Calculated properties

1. RbInO$_2$ [R$\bar{3}$m]: DFT (r2SCAN) mean atomic volume 15.5 Å^3/atom
2. Hf$_4$TaN$_5$ [I4/mmm]: DFT (r2SCAN) mean atomic volume 11.4 Å^3/atom
3. Ag2Al2TeS3 [C2]: r2SCANh mean atomic volume 23.3 Å^3/atom
4. Ni$_5$Cu$_7$ [Cmmm]: DFT (r2SCAN) mean atomic volume 11.0 Å^3/atom